amorphous InGaZnO4, Ga atom (neighbours O at 1.81, 1.81, 1.84 and 1.87 Å; nearest metal Zn at 2.98 Å; 5.05 Å from the defect) at an O vacancy holding one H (charge 0; as H on metal; the missing O was bonded to 1 In, 1 Ga and 2 Zn; nearest metals Ga at 2.0 Å, Zn at 2.2 Å, In at 2.3 Å, Zn at 2.4 Å and In at 3.5 Å) | LAK on r2SCAN geometries (remark: not checked against measurements; a learned potential made the glass; it may ionize in a larger cell; the isotropic part lacks core polarization; this form is never the stable one in HSE06) | Ga-69 isotropic HFCC 100 MHz | ⁶⁹Ga hyperfine tensor principal component with the smallest absolute value 97.0 MHz | principal value of A(⁶⁹Ga) with the second-largest magnitude 97.0 MHz | ⁶⁹Ga hyperfine tensor eigenvalue of greatest magnitude 106 MHz